Calculations on the elementary step cyclo[C(CH(CH3)2)CHCHC(CH2)CHCH]* + O* -> cyclo[C(C(CH3)2)CHCHC(CH2)CHCH]* + OH* on the Ru(0001) surface with harmonic transition-state theory on RPBE//rev-vdW-DF2 yield a log10 k_fwd (s⁻¹ per site, unit coverages) at 200 °C of -3.1, a log10 k_fwd (s⁻¹ per site, unit coverages) at 300 °C of -0.2, a log10 k_fwd (s⁻¹ per site, unit coverages) at 400 °C of 1.8 and a log₁₀(k_−1/s⁻¹), reverse step, per site with θ = 1 for each reacting adsorbate, T = 300 °C of 6.7.

With PBEsol, we obtain for the band of the umbrella of CH3 bonded to C (2 modes per cell) at the reacting site after the step O-H* + O-Hf(NEtMe)3* → (O)2Hf(NEtMe)2* + HNEtMe (earlier: Hf(NEtMe)4 binds at O-H and loses NEtMe as HNEtMe) on amorphous SiO2 with 4.1 OH per nm² (1.5 nm² cell) (remark: not checked against measurements; one small patch, and a learned potential made the glass; the product may have lower forms; rough, from few k-points) an in-plane IR intensity per cell (x + y) of 18 km/mol.

With DD-r²SCAN, we obtain for interstitial F next to interstitial F in 4H-SiC [P63mc] (in its lowest form at each charge) (remark: the pair may not be bound; not checked against measurements) a transition level ε(0/2-) measured from the VBM of 2.12 eV, a pressure coefficient of the energy separation from the VBM up to the (0/-2) level of 3 meV/GPa and a pressure coefficient of the (0/-2) transition level relative to the conduction band, as depth below the CBM of 0 meV/GPa.

Calculations on a C atom (in CH3AlCl; bonded to 3 H and Al) of reacted AlMe2Cl (split into CH3AlCl (on Ge) and CH3 (on Ge)) on Ge(100)-p(2×2) (clean, buckled dimers) (coverage 0.78 per nm²) with PBEsol ΔSCF on r²SCAN+rVV10 geometries (remark: not checked against measurements; other products may be lower) yield a C 1s core-electron binding energy shift (ΔCEBE) relative to C attached to 3 H and Al in an isolated (CH3)2AlCl molecule of -2.17 eV.

Calculations on the reaction Ti(N(CH3)2)2(NH)Cl* → Ti(N(CH3)2)2NCl* + H* on N/Ti-terminated TiN(100) with rev-vdW-DF2 (remark: this method missed its lab check) yield an activation energy (Ea) relative to the adsorbed reactant state of 1.58 eV.

With r2SCAN, we obtain for tetragonal Ca5Pt3 [No. 140] (r2SCAN structure) a product of bulk resistivity and electron mean free path for current along a, with constant mean free path of 38.6 ×10⁻¹⁶ Ω m², a ρ₀λ product along c (constant mean free path approximation) of 27.8 ×10⁻¹⁶ Ω m² and a ρλ product (constant mean free path, from the direction-averaged conductivity) of 34.1 ×10⁻¹⁶ Ω m².

With PBE0-D3(BJ), we obtain for the gas-phase reaction SiCp(NMe2)3 → Si(NMe2)3 + Cp a d_min(Si-C) to the leaving ligand in the reactant of 1.916 Å, a longest silicon-carbon distance to the departing ligand in the reactant of 3.515 Å, a total Wiberg-Mayer bond index to the leaving ligand of 0.82, a relaxed force constant of the dissociating bond of 220 N/m, a total Bader charge of the departing ligand in the reactant complex of -0.71 e and an electronic dissociation energy to unrelaxed fragments of 386 kJ mol⁻¹.

Calculations on adsorbed SiCl3 on Si-terminated Mo3Si(110) with rev-vdW-DF2 yield a closest Si(ads)–Mo(surf) contact of 2.50 Å, a closest Cl(ads)–Mo(surf) contact of 2.63 Å and a length of the longest Cl-Si bond within the adsorbed species of 2.27 Å.

With r²SCAN+rVV10//rev-vdW-DF2, we obtain for chd adsorbed on Al-terminated RuAl(100) (chd: 1,3-cyclohexadiene) (remark: the same calculation in rev-vdW-DF2 missed its lab check on binding energies) an adsorption free energy in the harmonic approximation at 200 °C and 10 Pa of -0.31 eV, an adsorption free energy in the harmonic approximation at 300 °C and 10 Pa of -0.03 eV and an adsorption free energy in the harmonic approximation at 400 °C and 10 Pa of 0.26 eV.

With r²SCAN+rVV10//PBE0-D3(BJ), we obtain for the gas-phase reaction HCOOH → H2O + CO (remark: the same calculation in ωB97M-V missed its lab check on main-group barriers) a transition-state enthalpy relative to reactants at 298 K, one step of 270.4 kJ mol⁻¹.

Calculations on [RuO2(OH)(H2O)2]+ in water (trigonal bipyramidal, singlet) with ωB97M-V/SMD//B3LYP-D4 with no outer waters (remark: a closed shell was kept, though an open one is lower) yield a WBI(Ru–O_oxo) of 1.52, a WBI of the Ru–O(hydroxide) bond of 0.75, a smallest WBI between Ru and a coordinated water molecule of 0.32 and a largest Ru–O(water) Wiberg bond index of 0.34.

With r²SCAN-D4//ωB97X-D3(BJ), we obtain for the reaction CFBrI2(g) + e⁻ → CBrI2(g) + F⁻(g) (remark: not checked against measurements) a thermochemical threshold at 0 K of 0.90 eV.

Calculations on a Zn atom (neighbours O at 1.99, 2.08, 2.14 and 2.21 Å; H at 1.72 Å; nearest metal In at 3.05 Å; 1.72 Å from the defect) at an O vacancy holding one H (charge -1; as H on metal; the missing O was bonded to 2 Ga and 1 Zn; nearest metals Ga at 1.9 Å, Zn at 2.1 Å, Ga at 2.7 Å, Ga at 3.1 Å and Zn at 3.4 Å) in amorphous InGaZnO4 (a-InGaZnO4) with LAK on r²SCAN geometries (remark: such values missed their lab check; a learned potential made the glass; it may ionize in a larger cell; metals trap two of the electrons, and in HSE06 such forms are almost never as stable as charge +1) yield a QCC C_Q for Zn-67 of -14.0 MHz and an asymmetry ηQ of the quadrupole coupling tensor of 0.59.

Calculations on the gas-phase dissociative ionization e⁻ + SiMe(OMe)2 → Si(OMe)2⁺ + CH3 + 2 e⁻ with PBE0-D3(BJ)//ωB97X-D3(BJ) (remark: not checked against measurements) yield a thermochemical threshold at 0 K of 10.24 eV.

With PBEsol + Landauer transport, we obtain for Ni substituting for Si at the (011) twin boundary in C54 TiSi2 (0.88 solute atoms per nm², with a the shortest axis and c the longest) (remark: the same calculation in r2SCAN missed its lab check on pure metals' clean boundaries; may not be converged) a solute-induced increase in specific grain boundary resistance of 0.319 fΩ m², a specific resistance of 1.10 fΩ m², an average electron reflection coefficient of 40.2 % and an area-normalized Landauer conductance of 0.3653 ×10¹⁵ S/m².

With r²SCAN+rVV10, we obtain for the reaction SiH4(g) → SiH3* + H* (dissociative adsorption) at the two atoms of one dimer (bare As and bare As) on clean GaAs(001)-β2(2×4) (the dimer is a top one, 2.55 nm² cell) a length of the newly formed Si-As bond in the product of 2.35 Å and a length of the newly formed H-As bond in the product of 1.52 Å.